Computed values

LiO (space group P42/mnm), -3% biaxial strain in the (001) plane
functional: HSE06+BSE
lowest direct exciton binding energy: 3.831 eV
energy of the first bright exciton: 4.949 eV